Calculated properties

Q: What does AM05 give for B2 cesium chloride (-1.5% biaxial strain in the (001) plane)?
A: The theoretical smallest direct gap is 5.427 eV.
In the lab, unstrained CsCl (Pm-3m) shows a band gap of 8.0 eV.